## VNi<sub>2</sub>Zn in Cmmm
AM05 results
DOS within ~0.4 eV of E<sub>F</sub>: 0.725 states/eV per atom

## GaAl4AsSb4 in R3m
HSE06 results
conduction-band effective mass: 0.07 m₀

## Co<sub>4</sub>Pt<sub>5</sub>Zn in P4/mmm, Fe<sub>Pt</sub> center (site 1 of 3), dopant: Fe, 20%
PBEsol results
DOS within ~0.4 eV of E<sub>F</sub>: 0.944 states/eV per atom
electron spin polarization in an energy window around E<sub>F</sub>: -51.48 %
net spin magnetisation per cell: 11.14 μ_B
largest on-site spin moment: 2.701 μ_B

## InN in F-43m, Ni<sub>In</sub> center, dopant: Ni, 6.25%
r2SCAN results
a: 4.964 Å
⟨d<sub>NN</sub>⟩ (dopant site, 4-fold coordination): 1.970 Å
relative change in volume per atom: -2.093 %

## HgVO<sub>3</sub> in P-1
N12-SX results
theoretical minimum direct band gap: 3.144 eV

## La<sub>4</sub>CoBi<sub>2</sub> in Cmmm
SevenNet-0 (machine-learned potential) results
shear modulus (VRH average): 9.14 GPa
Hill Young's modulus E<sub>H</sub>: 25.71 GPa
Poisson's ratio (Hill): 0.406
polycrystalline longitudinal sound velocity: 2.700 km/s
transverse acoustic velocity v<sub>T</sub> in polycrystalline form: 1.073 km/s
Debye temperature from elastic constants: 115.4 K

## PtIn6 in P4/mmm, Co substituting for Pt, 1 in 4
MACE-MPA-0 (machine-learned potential) results
substitutional energy: 1.51 eV

## Sr<sub>2</sub>ZnGa<sub>3</sub>Al<sub>4</sub> in P-4m2
BEEF-vdW results
DOS within ~0.4 eV of E<sub>F</sub>: 0.258 states/eV per atom

## HfMn<sub>4</sub>Al in F-43m
vdW-DF2 results
DOS within ~0.4 eV of E<sub>F</sub>: 1.175 states/eV per atom
electron spin polarization in an energy window around E<sub>F</sub>: 28.83 %
largest on-site spin moment: 0.537 μ_B

## Ba<sub>3</sub>CaMg<sub>2</sub> in P4/mmm, (101) slab, film 8.2 angstroms in thickness
HISS+SOC results
DOS within ~0.2 eV of E<sub>F</sub>: 0.934 states/eV per atom

## HfZr<sub>3</sub>Sb<sub>2</sub>P<sub>2</sub> in P3m1
rev-vdW-DF2 results
DOS within ~0.4 eV of E<sub>F</sub>: 0.304 states/eV per atom

## AlN in R3m, neutral Al vacancy (site 1 of 5), 70-atom cell
DD-RSH-CAM results
remark: doubtful
theoretical largest energy gap near the Fermi level: 2.202 eV
observed: undoped AlN (hexagonal, P63mc): band gap = 5.9 eV (293 K)

## layered perovskite NaLaTiO<sub>4</sub>
PBEsol results
theoretical electronic band gap: 2.54 eV

## HfV2WN2 in P4mm, (110) surface, 4.3 Å film
PBEsol+DMFT results
max. long-lived d moment (PM state): 0.622 μ_B
highest instantaneous on-site magnetic moment of the d electrons: 1.964 μ_B
mass enhancement factor: 1.464

## Fe6MnCo2 in R-3
vdW-DF2 results
remark: doubtful: it includes the strain energy of another functional's geometry
mixing energy relative to Fe<sub>2</sub>Co and Fe<sub>2</sub>Mn in the P-3m1 structure: 4.538 meV per atom

## SrRhGa<sub>3</sub> in I4mm
WC results
DOS within ~0.2 eV of E<sub>F</sub>: 0.535 states/eV per atom

## Ti<sub>3</sub>RuPd<sub>4</sub> in P4/mmm
BEEF-vdW results
remark: doubtful: it includes the strain energy of another functional's geometry
formation energy per atom: -0.59 eV per atom

## BaPb7Si4O16 in Pm
r2SCAN results
formation energy per atom: -2.23 eV per atom

## HgZn<sub>2</sub>SSe<sub>2</sub> in P3m1, Ga<sub>Hg</sub> center, 1/4 substitution
r2SCAN results
substitutional energy: -0.23 eV

## Ni<sub>5</sub>AuCu<sub>2</sub>In<sub>4</sub> in P3m1, Co<sub>Cu</sub> center (next to 3 Au, 5 In and 6 Ni), 1/6 substitution
MACE-MPA-0 (machine-learned potential) results
substitutional energy: 0.48 eV

## Ag<sub>3</sub>Te in I4/mmm, (100) slab, film 6.4 angstroms in thickness
r2SCAN results
DOS within ~0.2 eV of E<sub>F</sub>: 0.184 states/eV per atom

## Pt<sub>5</sub>Ag<sub>6</sub>, (100) thin film, around 9 Å thick, {211} surface in the parent cubic setting, substitutional Au on the outermost Pt sites
HSE06 results
theoretical electronic band gap: 0.00 eV

## SrLaAgS<sub>2</sub>Te in Cmcm, Bi<sub>Te</sub> center, dopant: Bi, 25%
r2SCAN+rVV10 results
remark: doubtful: the k-mesh, or the interpolation on it, may be too coarse
net spin magnetisation per cell: 0.333 μ_B
largest on-site spin moment: 0.091 μ_B

## BaPdGe2 in R-3m, (11-20) surface, 4.3 Å film
PBEsol results
theoretical electronic band gap: 0.00 eV